When the gas-phase ligand exchange Ir(Me-amd)(CO)2 + Al(CH3)3 → Ir(CH3)(CO)2 + Al(Me-amd)(CH3)2 (Me-amd: N,N'-dimethylacetamidinate) is calculated with ωB97M-V//ωB97X-D3(BJ) (remark: not checked against measurements; one step's saddle wasn't found in DFT), the H(TS) − ΣH(isolated starting reactants) at 298 K for step 1 of 2 on the singlet path is -38.5 kJ mol⁻¹.

We ran PW6B95-D3(BJ)//ωB97X-D3(BJ) on the gas-phase ligand-exchange reaction InCl<sub>3</sub> + BBr<sub>3</sub> → InBrCl<sub>2</sub> + BBr<sub>2</sub>Cl (remark: not checked against measurements) and found that its H(TS) − ΣH(isolated starting reactants) at 298 K for step 2 of 2 on the singlet path is -36.2 kJ mol⁻¹.

When the silylation Pt(acac)2 + SiHCl<sub>3</sub> → Pt(SiCl<sub>3</sub>)(acac) + acacH in the gas phase (Hacac: acetylacetone (enol), acac: acetylacetonate) is calculated with r2SCAN-D4//ωB97X-D3(BJ) (remark: not checked against measurements), the H(TS) − ΣH(isolated starting reactants) at 298 K for step 2 of 2 on the singlet path is 22.7 kJ mol⁻¹.

We ran ωB97M-V//ωB97X-D3(BJ) on the gas-phase reaction CoCp2 + Si(OCH3)(OSiH3)3 → Co(CH3O)Cp + Si(OSiH3)3(cyclo[CHCHCHCHCH]) (second reactant: a molecular model of a methoxy group; surface modeled: silica) (remark: not checked against measurements; another of the model's groups binds in the highest saddle, which may lie too low; spin-contaminated) and found that its transition-state enthalpy at 298 K relative to the separated reactants, doublet path, step 1 of 2 is 140.1 kJ mol⁻¹.

When the gas-phase reaction RhF<sub>6</sub> + HCOOH → Rh(HCOO)F<sub>5</sub> + HF is calculated with PW6B95-D3(BJ)//ωB97X-D3(BJ) (remark: the same calculation in ωB97M-V missed its lab check on activation energies), the enthalpy of TS 2 of 3 at 298 K relative to the separated reactants, quartet surface is 56.7 kJ mol⁻¹.

We ran PW6B95-D3(BJ)//ωB97X-D3(BJ) on the gas-phase protolysis Ta(OH)3Br2 + H2O → Ta(OH)4Br + HBr (remark: the same calculation in ωB97M-V missed its lab check on activation energies) and found that its H(TS) − ΣH(isolated starting reactants) at 298 K for step 1 of 2 on the singlet path is -9.8 kJ mol⁻¹.

When the gas-phase protolysis RuHF4 + H2 → RuH2F3 + HF is calculated with PW6B95-D3(BJ)//ωB97X-D3(BJ) (remark: the same calculation in ωB97M-V missed its lab check on activation energies; a lower saddle may exist; one step's saddle wasn't found in DFT), the enthalpy of TS 1 of 2 at 298 K relative to the separated reactants, quartet surface is 149.3 kJ mol⁻¹.

We ran ωB97M-V//ωB97X-D3(BJ) on the gas-phase ligand exchange Rh(acac)(cod) + AlI3 → Rh(cod)I + Al(acac)I2 (acac: acetylacetonate, cod: 1,5-cyclooctadiene) (remark: not checked against measurements; a far lower saddle may exist) and found that its H(TS) − ΣH(isolated starting reactants) at 298 K for step 1 of 2 on the singlet path is -48.0 kJ mol⁻¹.

When the vapor-phase oxidative addition (OA) step Ru(CH<sub>2</sub>CHCHCH<sub>2</sub>)(CO)<sub>2</sub> + CH<sub>4</sub> → RuH(CH<sub>2</sub>CHCHCH<sub>2</sub>)(CH<sub>3</sub>)(CO)<sub>2</sub> is calculated with CCSD(T)//ωB97X-D3(BJ) (remark: the same calculation in ωB97M-V missed its lab check on activation energies; its basis overbinds saddles with such heavy atoms, so the barrier is probably too low), the H(TS) − ΣH(isolated starting reactants) at 298 K for step 2 of 2 on the singlet path is 49.0 kJ mol⁻¹.

We ran r2SCAN-D4//ωB97X-D3(BJ) on the gas-phase ligand exchange Pt(MeCp)(CH3)3 + Al(C2H5)3 → Pt(C2H5)(MeCp)(CH3)2 + Al(C2H5)2(CH3) (remark: not checked against measurements; a lower saddle may exist) and found that its H(TS) − ΣH(isolated starting reactants) at 298 K for step 2 of 2 on the singlet path is 49.6 kJ mol⁻¹.

When the gas-phase ligand exchange NbCp(CO)4 + AlH3 → NbH(CO)4 + AlH2Cp is calculated with PBE0-D3(BJ)//ωB97X-D3(BJ) (remark: not checked against measurements), the H(TS) − ΣH(isolated starting reactants) at 298 K for step 1 of 2 on the singlet path is 49.9 kJ mol⁻¹.

We ran r2SCAN-D4//ωB97X-D3(BJ) on the gas-phase reaction Ir(CH<sub>3</sub>O)F<sub>5</sub> + CH<sub>3</sub>OH → Ir(CH<sub>3</sub>O)<sub>2</sub>F<sub>4</sub> + HF (remark: the same calculation in ωB97M-V missed its lab check on activation energies; one step's saddle wasn't found in DFT; strong spin-orbit coupling is left out) and found that its enthalpy of TS 2 of 2 at 298 K relative to the separated reactants, quartet surface is 108.0 kJ mol⁻¹.

When the gas-phase ligand-exchange reaction TaF<sub>5</sub> + BBr<sub>3</sub> → TaBrF<sub>4</sub> + BBr<sub>2</sub>F is calculated with PW6B95-D3(BJ)//ωB97X-D3(BJ) (remark: not checked against measurements; part of the path wasn't followed, so the barrier may be higher), the singlet TS enthalpy at 298 K with respect to the isolated reactants is -8.2 kJ mol⁻¹.

We ran PW6B95-D3(BJ)//ωB97X-D3(BJ) on the gas-phase ligand exchange Ru(CH3)Cp(CO)2 + GeH4 → RuHCp(CO)2 + GeH3CH3 (remark: not checked against measurements; part of the path wasn't followed, so the barrier may be higher; a far lower saddle may exist) and found that its H(TS) − ΣH(isolated starting reactants) at 298 K for step 1 of 2 on the singlet path is 186.3 kJ mol⁻¹.